Simulation summary

Formula & Symmetry & Case & Method & Lateral strain ε_lat normal to the plane containing the load axis and [2-1-10] at 1% longitudinal tensile strain [%] & Lateral strain ε_lat normal to the plane containing the load axis and [2-1-10] at 2.5% longitudinal tensile strain [%] & Lateral strain ε_lat normal to the plane containing the load axis and [2-1-10] at 5% longitudinal tensile strain [%] & Lateral strain ε_lat normal to the plane containing the load axis and [2-1-10] at 7.5% longitudinal tensile strain [%] & Lateral strain ε_lat normal to the plane containing the load axis and [2-1-10] at 8.8% longitudinal tensile strain [%] & Lateral strain ε_lat normal to the plane containing the load axis and [2-1-10] at 10% longitudinal tensile strain [%] \\
\hline
Ru & P63/mmc & ordered alloy with Rh on 1 of 16 Ru sites, neutral Ru15Rh cell of symmetry P-6m2, in tension along [0001], other stresses relaxed & r²SCAN & -0.2 & -0.5 & -1.0 & -1.3 & -1.5 & -1.8 \\